According to r2SCAN meta-GGA, ZrSc$_{3}$N$_{4}$ (Cmmm) has a bulk modulus of 226 GPa. At the r2SCAN meta-GGA level, Ru$_{2}$PtO$_{6}$ (P$\bar{3}$m1) shows a bulk modulus of 181 GPa. According to r2SCAN meta-GGA, Y2NiZn7 (P-4m2) has a bulk modulus of 90 GPa. At the r2SCAN meta-GGA level, Ga$_{3}$Ru$_{4}$Ta (I4/mmm) shows a bulk modulus of 244 GPa. According to r2SCAN+rVV10, C$_{24}$H$_{22}$K$_{2}$O$_{12}$P$_{4}$ (P$\bar{1}$) has a bulk modulus of 22 GPa. According to r2SCAN+rVV10, PdP$_{2}$S$_{6}$ (C2) has a bulk modulus of 30 GPa. According to r2SCAN meta-GGA, PdMgLaSi$_{2}$ (I$\bar{4}$m2) has a bulk modulus of 98 GPa. According to r2SCAN meta-GGA, PdRh$_{2}$CoSc$_{4}$ (R$\bar{3}$m) has a bulk modulus of 127 GPa. According to r2SCAN meta-GGA, Ga$_{3}$NiSr$_{4}$ (Pmm2) has a bulk modulus of 32 GPa. According to r2SCAN meta-GGA, ScZr2Ir2 (Cmcm) has a bulk modulus of 157 GPa. At the r2SCAN meta-GGA level, Os$_{3}$LuB$_{2}$ (P6/mmm) shows a bulk modulus of 280 GPa. At the r2SCAN meta-GGA level, Ag$_{2}$SrF$_{8}$ (I422) shows a bulk modulus of 32 GPa.